Compound & Space group & Case & Theory & Result \\
\hline
Pt$_2$PdAl & #69 & - & optB88-vdW & density of states within about 0.4 eV of the Fermi level 0.554 states/eV per atom \\
Fe$_3$PtPd$_2$ & #65 & neutral Pd antisite on the Fe site (PdFe) (next to 4 Fe, 6 Pd and 2 Pt), 36 atoms/cell & r2SCAN meta-GGA & density of states within about 0.4 eV of the Fermi level 0.617 states/eV per atom; spin polarisation near the Fermi level -55.77 %; net spin moment of the cell 60.24 μB; largest spin moment on one atom 3.251 μB \\
ordered Ba$_{0.5}$Sr$_{0.5}$Si$_2$ & #10 & - & DFT-LDA & density of states within about 0.4 eV of the Fermi level 0.277 states/eV per atom; energy of mixing from BaSi2 and SrSi2 in the P-3m1 structure 4.155 meV/atom \\
NbFeCo$_4$ & #216 & - & r2SCAN meta-GGA & density of states within about 0.4 eV of the Fermi level 1.073 states/eV per atom; spin polarisation near the Fermi level -56.59 %; largest spin moment on one atom 2.973 μB \\
delta-FeAl$_3$Si$_2$ & #60 & Zn-for-Fe substitution (ZnFe), 1 of 4 replaced & HLE17 & density of states within about 0.4 eV of the Fermi level 0.291 states/eV per atom \\
Nb$_5$Se$_4$ & #87 & La-for-Nb substitution (LaNb) (7-fold site), 1 of 15 replaced & r2SCAN+SOC & density of states within about 0.4 eV of the Fermi level 0.511 states/eV per atom \\
La$_5$Pd$_2$Al & #69 & In-for-Al substitution (InAl), 1 of 4 replaced & r2SCAN meta-GGA & density of states within about 0.4 eV of the Fermi level 1.079 states/eV per atom \\
TiAu$_2$ & #139 & Mn-for-Ti substitution (MnTi), 1 of 9 replaced & DFT (PBEsol) & density of states within about 0.4 eV of the Fermi level 0.620 states/eV per atom; spin polarisation near the Fermi level 13.47 %; net spin moment of the cell 6.008 μB; largest spin moment on one atom 4.097 μB \\
AuSbTe2 & Cmmm & neutral Au interstitial, 32-atom cell & AM05 & density of states within about 0.4 eV of the Fermi level 0.472 states/eV per atom \\
LaPd$_2$Zn$_2$ & #69 & - & DFT (PBEsol) & density of states within about 0.4 eV of the Fermi level 0.482 states/eV per atom; shear modulus (Hill average) 16.67 GPa; Young's modulus (Hill average) 47.40 GPa; Poisson's ratio (Hill average) 0.421; longitudinal speed of sound in a polycrystal 3.802 km/s; transverse speed of sound in a polycrystal 1.401 km/s \\
MgRhIn$_2$ & #63 & neutral missing In atom (VIn), 24 atoms/cell & HSE06 hybrid DFT & density of states within about 0.4 eV of the Fermi level 0.312 states/eV per atom \\
CaLa2CBi & P4/mmm & B substituting for C, 25% B & r2SCAN meta-GGA & density of states within about 0.4 eV of the Fermi level 0.508 states/eV per atom \\